Simulation summary

Calculations on CaLa2HfZn4 (R-3m) (+1% [0001] uniaxial strain) with PBEsol yield an average Poisson strain of -0.241 %. Calculations on Fe3P (I-4) (-1% [001] uniaxial strain) with PBEsol yield an average Poisson strain of 0.345 %. Calculations on HfTaSi2 (R-3m) (-2% [11-20] uniaxial strain) with PBEsol yield an average Poisson strain of 0.802 %. Calculations on WMoS4 (R3m) (+3% [11-20] uniaxial strain) with PBE+D3(BJ) yield an average Poisson strain of -0.668 %. With PBE, we obtain for Mg3CdZn2O6 (P3m1) (+1% [11-20] uniaxial strain) an average Poisson strain of -0.350 %. Calculations on GaAlNAs (R3m) (-0.5% [0001] uniaxial strain) with PBE yield an average Poisson strain of 0.129 %. With r2SCAN, we obtain for Ag2Al3 (P-3m1) (-4.5% [0001] uniaxial strain) an average Poisson strain of 1.008 %. With PBEsol, we obtain for GeTiO4 (P-3m1) (+1.5% [11-20] uniaxial strain) an average Poisson strain of -0.590 %. Calculations on TiSi3O8 (R3m) (-3% uniaxial strain along [1-100]) with PBEsol yield an average Poisson strain of 1.039 %. Calculations on SnGeSi (P3m1) (+1.2% [0001] uniaxial strain) with r2SCAN yield an average Poisson strain of -0.207 %. Calculations on NbMoSe2S2 (P3m1) (-1.5% uniaxial strain along [1-100]) with PBE+D3(BJ) yield an average Poisson strain of 0.289 %. Calculations on Fe2SeTe (P4/nmm) (+1% uniaxial strain along [110]) with PBE+D3(BJ) yield an average Poisson strain of -0.264 %. Calculations on MgCo6Ge6 (P6/mmm) (+3.6% [11-20] uniaxial strain) with r2SCAN yield an average Poisson strain of -0.707 %. Calculations on CoNiAs2 (P-3m1) (-2.4% [11-20] uniaxial strain) with PBE yield an average Poisson strain of 0.862 %. With PBEsol, we obtain for In2GaPAs2 (P3m1) (+2% [0001] uniaxial strain) an average Poisson strain of -0.435 %. Calculations on Hf2Si2PI (P4mm) (-2% [001] uniaxial strain) with PBEsol yield an average Poisson strain of 0.375 %. Calculations on B5P3As2 (R3m) (-1.5% [0001] uniaxial strain) with PBEsol yield an average Poisson strain of 0.161 %. Calculations on Pb3S2Te (I4/mmm) (-1.5% [001] uniaxial strain) with LDA yield an average Poisson strain of 0.100 %. Calculations on NaLaTi2O6 (I-42m) (-0.75% [001] uniaxial strain) with PBEsol yield an average Poisson strain of 0.227 %. With PBEsol, we obtain for CoCu (P-6m2) (+1.6% [11-20] uniaxial strain) (remark: doubtful) an average Poisson strain of -0.507 %. With PBEsol, we obtain for HfCrFe2 (P4/mmm) (-3.6% [001] uniaxial strain) an average Poisson strain of 1.295 %. Calculations on LuY2Ni3Sb3 (P3m1) (-2% [11-20] uniaxial strain) with PBE yield an average Poisson strain of 0.537 %. With PBEsol, we obtain for TaSiC2 (P3m1) (-1.2% [0001] uniaxial strain) an average Poisson strain of 0.339 %. With PBE, we obtain for Lu3NiGa5 (P-62m) (-0.5% uniaxial strain along [0001]) an average Poisson strain of 0.120 %.